Computed values

HSE06 with spin–orbit coupling predicts that electrons in YAuTe2 (Amm2) has a Seebeck coefficient at 900 K (doping 1e+18 per cm³) of -3 μV/K, a Seebeck coefficient at 900 K (doping 1e+19 per cm³) of -3 μV/K, a Seebeck coefficient at 900 K (doping 1e+20 per cm³) of -3 μV/K and a Seebeck coefficient at 900 K (doping 1e+21 per cm³) of -1 μV/K.